DFT results

formula & space group & case & functional & result \\
\hline
intermetallic BaFe2Al9 & P6/mmm & - & LDA & electronic DOS in a window of about ±0.4 eV centered on the Fermi energy 0.568 states/eV per atom \\
Zr8Pt2In3Ga3 & I4/mmm & - & PBEsol & V/N 19.2 Å³ per atom \\
Ti2Sn & P63/mmc & Lu substituting for Sn, 1 in 12 & r²SCAN & electronic DOS in a window of about ±0.4 eV centered on the Fermi energy 0.846 states/eV per atom \\
RbKGeF6 & P3m1 & - & r2SCAN+D3(BJ) & isotropic aggregate V_S 2.162 km s⁻¹; Debye temperature from elastic constants 294.0 K \\
intermetallic Ta5Mo2(0001) slab & R-3m & 19.5 Å film & LDA & electronic DOS in a window of about ±0.2 eV centered on the Fermi energy 1.089 states/eV per atom \\
intermetallic BaSr2Au6(10-10) slab & P6/mmm & 21.4 Å film & PET-OMat-S (machine-learned potential) & surface energy per unit area 0.58 J/m² \\
indium gallium nitride InGa2N3 & Pmn2_1 & - & r²SCAN & V/N 12.7 Å³ per atom \\
Ruddlesden–Popper Sr3V2O7 & I4/mmm & K substituting for Sr (9-fold site), 1 in 12 & r²SCAN & substitution energy 1.91 eV \\